At the DFT-r2SCAN level, a regular Si-Si bond with added F near the interface of SiO2 on Si0.5Ge0.5(001) strained to Si (1.6 Å into the Si0.5Ge0.5 from interface 1) (remark: one site in one model; not checked against measurements) shows a binding energy (positive if bound) relative to interstitial F 8.4 Å into the Si0.5Ge0.5 (Fermi level at the VBM of Si0.5Ge0.5) of 1.13 eV.